DFT results

Compound; Theory; Remark; Activation barrier with respect to the separately adsorbed reactants [eV]
cyclo[C(C(CH2)2)CH(O)CHC(C)CHCH]_ad + O_ad → cyclo[C(C(CH)(CH2))CH(O)CHC(C)CHCH]_ad + OH_ad on the (0001) surface of Ru; r2SCAN+rVV10//rev-vdW-DF2; the same calculation in rev-vdW-DF2 missed its lab check; 2.09
surface step CH2CH(CH2)O* + O* → CH2CH(CH)O* + OH* on the (321) face of molybdenum; rev-vdW-DF2; this method missed its lab check; 1.77
surface step CHCHCHCHC(C)O* + O* → CCHCHCHC(C)O* + OH* on the (211) face of iridium; rev-vdW-DF2; "this method missed its lab check; a much lower path may exist"; 1.98
elementary step *Al(CH3)3Cl + *Rh(PF3)2 → *Rh(CH3)(PF3)2 + *Al(CH3)2Cl on the Rh(211) surface; r2SCAN+rVV10//rev-vdW-DF2; "the same calculation in rev-vdW-DF2 missed its lab check; a pose with a barely broken bond is lower; only an estimate, as no saddle converged; the slab's lower magnetic state isn't used"; 0.82